First-principles data

| Formula | Symmetry | Functional | Nitrogen 2p occupation number per atom | Barycentre of the filled part of the N 2p band referenced to the valence band edge Ev [eV] | Hydrogen 1s occupation number per atom | Barycentre of the filled part of the H 1s band referenced to the valence band edge Ev [eV] |
|---|---|---|---|---|---|---|
| monoclinic C12H12MnN10O2 | P21/c | r²SCAN+rVV10 | 3.2 | -5.30 | 0.6 | -7.50 |